Ba3P3Ru (P1) | DFT (r2SCAN) | D_calc: 5.14 g/cc | E_hull (compound itself excluded from the hull): 68 meV/atom | cohesive energy of the solid: 4.36 eV atom⁻¹ | total density of states (TDOS) at E_F: 0.11 per eV per atom
BiGa5P4 (P-3m1) | r2SCAN+rVV10 | D_calc: 5.61 g/cc | E_hull (compound itself excluded from the hull): 231 meV/atom | cohesive energy of the solid: 3.37 eV atom⁻¹ | total density of states (TDOS) at E_F: 0.16 per eV per atom
Ga2MoO6 (P2/c) | r2SCAN+rVV10 | D_calc: 5.51 g/cc | E_hull (compound itself excluded from the hull): 38 meV/atom | cohesive energy of the solid: 5.33 eV atom⁻¹
La5Ni2 (C2/c) | DFT (r2SCAN) | D_calc: 6.61 g/cc | E_hull (compound itself excluded from the hull): 2 meV/atom | cohesive energy of the solid: 4.32 eV atom⁻¹ | total density of states (TDOS) at E_F: 1.04 per eV per atom
SiTi2Zn3 (Pbam) | DFT (r2SCAN) | D_calc: 6.12 g/cc | E_hull (compound itself excluded from the hull): 83 meV/atom | cohesive energy of the solid: 3.42 eV atom⁻¹ | total density of states (TDOS) at E_F: 0.47 per eV per atom
delafossite CuGaO2 (R-3m) | DFT (r2SCAN) | D_calc: 6.30 g/cc | E_hull (compound itself excluded from the hull): -12 meV/atom | cohesive energy of the solid: 4.61 eV atom⁻¹ [experiment: density 6.034 g/cm³ (X-ray)]
Li2Hf2NbN5 (P-1), no spin | DFT (r2SCAN) | D_calc: 8.09 g/cc | cohesive energy of the solid: 6.15 eV atom⁻¹
Co2RhSb3 (P-6m2) | r2SCAN+rVV10 | D_calc: 9.37 g/cc | E_hull (compound itself excluded from the hull): 88 meV/atom | cohesive energy of the solid: 4.23 eV atom⁻¹ | total density of states (TDOS) at E_F: 0.48 per eV per atom
Cu2CoSe3 (Cm) | r2SCAN+rVV10 | D_calc: 6.12 g/cc | E_hull (compound itself excluded from the hull): 160 meV/atom | cohesive energy of the solid: 3.69 eV atom⁻¹ | total density of states (TDOS) at E_F: 0.25 per eV per atom
BGaMo (P-6m2) | DFT (r2SCAN) | D_calc: 7.63 g/cc | cohesive energy of the solid: 5.22 eV atom⁻¹ | total density of states (TDOS) at E_F: 0.379 per eV per atom
Co2Cu5Ni (R-3m) | DFT (r2SCAN) | D_calc: 9.19 g/cc | E_hull (compound itself excluded from the hull): 52 meV/atom | cohesive energy of the solid: 4.15 eV atom⁻¹ | total density of states (TDOS) at E_F: 0.51 per eV per atom
B3Ru (Pmmn) | DFT (r2SCAN) | D_calc: 6.61 g/cc | E_hull (compound itself excluded from the hull): 101 meV/atom | cohesive energy of the solid: 6.35 eV atom⁻¹ | total density of states (TDOS) at E_F: 0.24 per eV per atom
BiLaO4Zn (Pca2_1) | r2SCAN+rVV10 | D_calc: 7.39 g/cc | E_hull (compound itself excluded from the hull): 59 meV/atom | cohesive energy of the solid: 5.10 eV atom⁻¹
Cs4H2Te (Cmmm) | r2SCAN+rVV10 | D_calc: 3.50 g/cc | E_hull (compound itself excluded from the hull): 97 meV/atom | cohesive energy of the solid: 2.11 eV atom⁻¹
Co2FeRuS5 (I-4) | r2SCAN+rVV10 | D_calc: 5.17 g/cc | E_hull (compound itself excluded from the hull): 86 meV/atom | cohesive energy of the solid: 4.62 eV atom⁻¹ | total density of states (TDOS) at E_F: 0.20 per eV per atom
CCoO6W (P2_1/c) | r2SCAN+U+rVV10 | D_calc: 6.20 g/cc | E_hull (compound itself excluded from the hull): 35 meV/atom